Computed values

r²SCAN-D4//PBE0-D3(BJ) gives the gas-phase reaction BH2(NiPr2) → BH + HNiPr2 (remark: not checked against measurements; the saddle lies below the separated products; the program warned about an electronic state) an enthalpy of activation at 298 K (one step) of 426.7 kJ/mol. HSE06 gives the point defect Zn_In in ZnGaInO4 (#10) (cation-ordered structure, In site coordinated by 6 O, average distance 2.19 Å, total magnetic moment 1 μB for q = 0 and 0 μB for q = -1, metastable configuration for q = -1) (remark: from an extrapolated curve; such barriers missed their lab check, and real ones can be far lower) a Marcus electron-capture barrier, q = 0 of 1.45 eV, a classical hole capture barrier at charge -1 from the configuration coordinate diagram of 0.00 eV and a Marcus hole-capture barrier, q = -1 of 0.00 eV.